Simulation summary

PBEsol on r2SCAN geometries gives dissolved Na in tetragonal titanium trialuminide (TiAl3) in I4/mmm, no. 139 (rich limits from the elemental reference phases or the onset of spontaneous vacancy formation, neglecting secondary compound phases) (remark: the same calculation in r2SCAN missed its lab check; this route is in doubt) an equilibrium E_a for Al-vacancy-assisted diffusion from the ground-state site, Ti-rich of 2.91 eV and an activation energy for Al-vacancy-mediated diffusion at equilibrium under Al-rich conditions, referenced to the most stable site of 4.80 eV. RPBE on r2SCAN geometries predicts that dissolved Ir in tetragonal copper dialuminide (CuAl2) in I4/mcm, no. 140 (rich limits from the elemental reference phases or the onset of spontaneous vacancy formation, neglecting secondary compound phases) (remark: the same calculation in r2SCAN missed its lab check; this route is in doubt) has an equilibrium E_a for Al-vacancy-assisted diffusion from the ground-state site, Cu-rich of 2.81 eV and an activation energy for Al-vacancy-mediated diffusion at equilibrium under Al-rich conditions, referenced to the most stable site of 3.73 eV. DFT-r2SCAN gives dissolved La in cubic scandium trialuminide (Al3Sc) in Pm-3m, no. 221 (rich limits from the elemental reference phases or the onset of spontaneous vacancy formation, neglecting secondary compound phases) (remark: this method missed its lab check) an activation energy for Al-vacancy-mediated diffusion at equilibrium under Al-rich conditions, referenced to the most stable site of 5.94 eV and an equilibrium E_a for Al-vacancy-assisted diffusion from the ground-state site, Sc-rich of 2.66 eV.